Calculated properties

When O substituting for N at the Σ3 (112)[1-10] symmetric tilt grain boundary in rock-salt TiN (most compressed N substitutional site, solute coverage 1/0.88 nm⁻²) is calculated with DFT-r2SCAN (remark: not checked against measurements), the solute binding energy relative to a substitutional site in bulk TiN, negative if bound is 0.15 eV.